Computed values

[r2SCAN meta-GGA] ZrSi2O6 in C222, no. 21, (001) biaxial strain, ε = +3.6%: average volume per atom = 17 Å³ per atom
[WC] ruthenium niobium oxide (RuNbO4) in Cmmm, no. 65, same cell size and shape as VNbO4: N(E) within ~0.2 eV of E_F = 0.556 states/eV per atom, spin polarization near E_F = -34.59 %, maximum local spin moment = 0.655 Bohr magnetons
[PET-OMat-S (machine-learned potential)] cesium lithium tin nitride (CsLiSnN2) in P-4m2, no. 115: average volume per atom = 20 Å³ per atom
[DFT (PBE)] dysprosium chromium antimonide (DyCrSb3) in Pbcm, no. 57: lattice parameter a = 12.72 Å, lattice parameter b = 6.198 Å, unit cell dimension c = 6.074 Å